{"formula": "Pt (platinum)", "sg": "Fm3̄m", "case": "open ledge with line direction [112̄] on the (111)-oriented surface, vicinal model: unreconstructed (465), single-height steps, terrace width = 13.8 Å", "xc": "RPBE on rescaled PBEsol geometries", "remark": "the same calculation in r2SCAN+rVV10 missed its lab check", "step energy per repeat unit along the edge [meV]": 471, "step line energy [meV/Å]": 96.3}
{"formula": "InGaZnO₄ quenched into the amorphous state at 270 K ps⁻¹", "case": "O atom (neighbours Ga at 1.84 Å (which has 4 O), Zn at 1.94 Å (4 O), Zn at 1.97 Å (4 O), In at 2.52 Å (6 O)), quenched, defect-free, sample ID 5, 1 eV broadening applied, energy calibrant: measured ZnO peak", "xc": "LAK with a full core hole on r2SCAN geometries", "remark": "such values missed their lab check; a learned potential made the glass", "O K-edge absorption onset at a cross section of 0.25 Mb [eV]": 532.48, "O K-edge absorption centroid position in the 528–548 eV window [eV]": 538.31, "O K-edge XAS peak position (1st of 2 peaks) [eV]": 535.0, "energy position of oxygen K-edge XANES peak 2 of 2 [eV]": 545.2}
{"formula": "bare Si(100) p(2×2) surface with tilted dimers", "case": "surface Si atom (bonded to 3 Si, and to N of the adsorbate; 0.3 Å below the adsorbate-free surface's top heavy atom) beside intact adsorbed SiH2(NHtBu)2, coverage 0.42 × 10¹⁴ cm⁻²", "xc": "HSE06 ΔSCF on r2SCAN+rVV10 geometries", "remark": "its lab check passed, but had no case like this; at best metastable, as a reacted form is lower", "Si 2p3/2 BE (vs. E_vac of the adsorbate-free surface, one-point calibration to experiment) [eV]": 105.06, "Si 2p3/2 core-level shift with respect to the substrate line [eV]": 0.77}
{"formula": "amorphous HfO₂ surface with OH at an areal density of 6.7 nm⁻²", "case": "N atom (bonded to 2 C and Mo, and to Hf of the surface) of intact adsorbed Mo(NMe2)4, coverage 0.84 × 10¹⁴ cm⁻²", "xc": "r2SCAN ΔSCF on r2SCAN+rVV10 geometries", "remark": "its lab check passed, but had no case like this; one small patch, and a learned potential made the glass; a lower magnetic state wasn't used; at best metastable, as a reacted form is lower", "N 1s BE (vs. E_vac of the adsorbate-free surface, one-point calibration to experiment) [eV]": 402.20}